Calculated properties

* amorphous SiO₂ with a surface OH density of 4.1 nm⁻², band of the Si-H stretch of SiH3 bonded to O (the higher in wavenumber of 2 such; one mode per cell) at the reacting site before the step O-H* + O-SiH3* → (O)2SiH2* + H2 (earlier: SiH3(NiPr2) binds at O-H and loses NiPr2 as HNiPr2), A_cell = 1.5 nm²: r²SCAN+rVV10 (remark: not checked against measurements; one small patch, and a learned potential made the glass) surface-normal component of the infrared intensity per cell 3.9 km/mol
* a-InGaZnO₄ at a low density of 4.75 g/cm³, In atom (bonded to 5 O at 2.04 to 2.22 Å), no defects, quench #5: r²SCAN with semicore states (remark: such values missed their lab check, which had only other elements; a learned potential made the glass) QCC C_Q for In-115 152 MHz